At the DFT (r2SCAN) level, the (100) face of orthorhombic Rb2PtC4N4 in Imma, orthorhombic (terminated by a half layer of Rb, with N beneath) shows a mean surface energy of 0.18 J/m² and a mean tensile surface stress averaged over directions of -0.3 N/m.

According to DFT (r2SCAN), the (100) face of cubic IrMgNd4 in F-43m, cubic (terminated by 2 Ir, with 2 Nd beneath and, on the other side, terminated by 2 Mg, with Nd beneath) has a mean surface energy of 1.02 J/m² and a mean tensile surface stress averaged over directions of 0.4 N/m.

According to DFT (r2SCAN), the (0001) surface of NiCu3 in R-3m (ending in Cu over Ni and, on the other side, ending in Cu over Cu and Ni) has a mean surface energy of 1.60 J/m² and a mean tensile surface stress averaged over directions of 1.8 N/m.

At the DFT (r2SCAN) level, the (101) surface of SrIrIn4 in Pmma (ending in In over Sr and, on the other side, ending in Sr over In) shows a mean surface energy of 0.91 J/m² and a mean tensile surface stress averaged over directions of 0.8 N/m.

At the DFT (r2SCAN) level, the (0001) face of Co7Nb6 mu phase (terminated by 3 Co, with Nb beneath and, on the other side, Nb-terminated, with Co beneath) shows a mean surface energy of 2.62 J/m² and a mean tensile surface stress averaged over directions of 1.5 N/m.

At the DFT (r2SCAN) level, the (0001) face of hexagonal Nb2TaB6 in P6/mmm, hexagonal (terminated by 2 B, with Ta beneath and, on the other side, Nb-terminated, with 2 B and Nb beneath) shows a mean surface energy of 2.82 J/m² and a mean tensile surface stress averaged over directions of 1.5 N/m.

According to DFT (r2SCAN), the (100) face of tetragonal Zn5Zr4Hf in P4/mmm, tetragonal (HfZr4-terminated, with 5 Zn beneath and, on the other side, terminated by 5 Zn, with HfZr4 beneath) has a mean surface energy of 2.07 J/m² and a mean tensile surface stress averaged over directions of 2.8 N/m.

At the DFT (r2SCAN) level, the (110) surface of YTi2Al4 in I4/mmm (ending in YAl2 over Al and, on the other side, ending in Al over 2 Ti) shows a mean surface energy of 1.62 J/m² and a mean tensile surface stress averaged over directions of 1.8 N/m.

At the DFT (r2SCAN) level, the (0001) face of C14 Co2Nb (terminated by 3 Co, with Nb beneath and, on the other side, Nb-terminated, with Co beneath) shows a mean surface energy of 2.75 J/m² and a mean tensile surface stress averaged over directions of 1.2 N/m.

At the DFT (r2SCAN) level, the (100) face of tetragonal AuPd3Fe2 in P4/mmm, tetragonal (Fe2Au-terminated, with 3 Pd beneath and, on the other side, terminated by 3 Pd, with Fe2Au beneath) shows a mean surface energy of 1.68 J/m² and a mean tensile surface stress averaged over directions of 1.2 N/m.

At the DFT (r2SCAN) level, the (150) face of orthorhombic Ti4ZrPb5O15 in Cmm2, orthorhombic (Pb5O5-terminated, with ZrTi4O10 beneath and, on the other side, ZrTi4O10-terminated, with Pb5O5 beneath) shows a mean surface energy of 0.86 J/m² and a mean tensile surface stress averaged over directions of 1.7 N/m.

According to DFT (r2SCAN), the (001) face of triclinic Zr4YO9 in P1, triclinic (YO-terminated, with O, Zr and 2 O beneath and, on the other side, O-terminated, with Zr and O beneath) has a mean surface energy of 1.37 J/m² and a mean tensile surface stress averaged over directions of -0.3 N/m.

At the DFT (r2SCAN) level, the (0001) face of trigonal Nb10Si6C in P-31m, trigonal (terminated by 2 Nb, with Nb3Si3 beneath and, on the other side, Nb3Si3-terminated, with Nb2C beneath) shows a mean surface energy of 2.19 J/m² and a mean tensile surface stress averaged over directions of 1.7 N/m.

At the DFT (r2SCAN) level, the (11-20) face of κ-Mo4Zr9O3 (terminated by a half layer of Zr, with 2 Zr beneath and, on the other side, terminated by a half layer of Zr, with Mo beneath) shows a mean surface energy of 2.08 J/m² and a mean tensile surface stress averaged over directions of 1.9 N/m.

According to DFT (r2SCAN), the (10-11) face of hexagonal ZnTi2C in P6_3/mmc, hexagonal (Ti-terminated, with C beneath and, on the other side, Zn-terminated, with Ti and C beneath) has a mean surface energy of 1.92 J/m² and a mean tensile surface stress averaged over directions of 0.7 N/m.

At the DFT (r2SCAN) level, the (210) face of cubic Zn3CdSe4 in P-43m, cubic (terminated by Cd (out of CdZn), with Se, a half layer of Zn and Se beneath and, on the other side, terminated by a half layer of Zn, with Se, Zn (out of CdZn) and Se beneath) shows a mean surface energy of 0.50 J/m² and a mean tensile surface stress averaged over directions of 0.1 N/m.

At the DFT (r2SCAN) level, the (101) face of tetragonal Al2BeSiN4 in I-42m, tetragonal (terminated by a half layer of Be, with N beneath) shows a mean surface energy of 3.05 J/m², a filled surface states above valence top of 1.26 eV, an empty surface states below conduction bottom of 0.28 eV and a mean tensile surface stress averaged over directions of -1.2 N/m.

At the DFT (r2SCAN) level, the (011) surface of Sc2ZrN3 in Immm (ending in N over Zr and, on the other side, ending in Sc over N and Sc) shows a mean surface energy of 2.69 J/m² and a mean tensile surface stress averaged over directions of -0.5 N/m.

At the r2SCAN+rVV10 level, the (100) surface of CuHg2InSe4 in Cm (ending in 2 Hg over Se and, on the other side, ending in 2 Se over Cu) shows a mean surface energy of 0.55 J/m² and a mean tensile surface stress averaged over directions of 0.8 N/m.

At the DFT (r2SCAN) level, the (11-1) face of monoclinic K4(H6TeO6)(P4O12)·2H2O in C2/c, monoclinic (terminated by H (out of HOP), with O (out of KH2O), O (out of TeO2), KH2 (out of KH2O), 2 O (out of HO3), OP (out of HOP), a half layer of H, H, K (out of KHO) and O beneath and, on the other side, terminated by HO (out of KHO), with a half layer of H, O, H (out of HOP), HO (out of HO3), O (out of KH2O), TeO (out of TeO2), KH2 (out of KH2O), HO3, OP (out of HOP) and O beneath) shows a mean surface energy of 0.26 J/m², a filled surface states above valence top of 0.74 eV and a mean tensile surface stress averaged over directions of 0.1 N/m.

At the DFT (r2SCAN) level, the (0001) face of rhombohedral GaLiRb2F6 in R-3m, rhombohedral (terminated by a half layer of Li, with Rb beneath and, on the other side, terminated by a half layer of Li, with RbF3 beneath) shows a mean surface energy of 0.48 J/m², a filled surface states above valence top of 0.47 eV and a mean tensile surface stress averaged over directions of -0.2 N/m.

According to DFT (r2SCAN), the (101) surface of LaCuGa3 in I4mm (ending in half a plane of La over Ga and Cu and, on the other side, ending in half a plane of La over Ga and Ga) has a mean surface energy of 1.31 J/m² and a mean tensile surface stress averaged over directions of 1.2 N/m.

At the DFT (r2SCAN) level, the (101) face of tetragonal Rh2HoGe2 in I4/mmm, tetragonal (Rh-terminated, with Ge beneath and, on the other side, Ho-terminated, with Rh beneath) shows a mean surface energy of 1.69 J/m² and a mean tensile surface stress averaged over directions of 1.0 N/m.

According to DFT (r2SCAN), the (110) face of monoclinic Ga3Y5 in C2/m, monoclinic (Y-terminated, with Y and Y beneath and, on the other side, Y2Ga2-terminated, with Y beneath) has a mean surface energy of 1.17 J/m² and a mean tensile surface stress averaged over directions of 0.6 N/m.